Calculated properties

crystal  case  functional  zero-point energy [eV]
gaseous Cr(CO)5(N2)  name: pentacarbonyl(dinitrogen)chromium  ωB97X-D3(BJ)  1.400
gaseous Zr(SiH3)(NMe2)3⁻  doublet, anion of: tris(dimethylamido)(silyl)zirconium  ωB97X-D3(BJ)  7.206
gaseous As(NH2)(NHtBu)2⁺  doublet, cation of: aminobis(tert-butylamino)arsine  ωB97X-D3(BJ)  8.311
gaseous Co(tBu-dad)2⁺  triplet, cation of: bis(1,4-di-tert-butyl-1,4-diazabutadiene)cobalt  ωB97X-D3(BJ)  15.915
gaseous SbCl2(OiPr)  name: dichloro(isopropoxo)antimony  ωB97X-D3(BJ)  2.760
gaseous Sn(hmds)(OH)  name: (bis(trimethylsilyl)amido)(hydroxo)tin  ωB97X-D3(BJ)  6.630
gaseous PMe2(OiPr)⁺  doublet, cation of: isopropoxydimethylphosphine  ωB97X-D3(BJ)  4.775
gaseous Ti(NHMe)(NMe2)3⁻  doublet, anion of: tris(dimethylamido)(methylamido)titanium  ωB97X-D3(BJ)  8.022